Si(110) with each top-layer Si atom bearing one H, reaction Si-H* + MoO2Cl2 → Si-MoO2Cl* + HCl (ligand exchange on a hydrogen-ended surface), lateral cell area of 1.25 nm² by transition-state theory on rev-vdW-DF2//r2SCAN+rVV10 (remark: not checked against measurements) -> log k (base 10, s⁻¹) referenced to the adsorbed state, T = 300 °C -2.7, log k (base 10, s⁻¹) referenced to the adsorbed state, T = 400 °C -0.5
adsorbate-free Si(001)-(2×1), reaction PH3(g) → PH2* + H* (dissociative adsorption; PH2 goes to the Si atom and H to the Ge atom) at the two atoms of one dimer (bare Si and bare Ge), lateral cell area of 2.36 nm² by transition-state theory on HSE06-D3(BJ)//r2SCAN+rVV10 (remark: r2SCAN+rVV10 missed its lab check on barriers) -> log k (base 10, s⁻¹) referenced to the adsorbed state, T = 1000 °C 8.9